{"compound": "magnesium aluminium oxide spinel", "system": "Pd_Al, 1 out of 16", "method": "TASK", "net spin moment of the cell [μB]": 0.994, "largest spin moment on one atom [μB]": 0.592}
{"compound": "orthorhombic AlMnS₄Sc", "space_group": "Imma", "system": "Sc_Mn⁰, 28 atoms per supercell", "method": "r²SCAN", "remark": "doubtful: the moment doesn't fit the electron count, so bands are partly filled on this k-mesh", "net spin moment of the cell [μB]": 4.855, "largest spin moment on one atom [μB]": 4.435}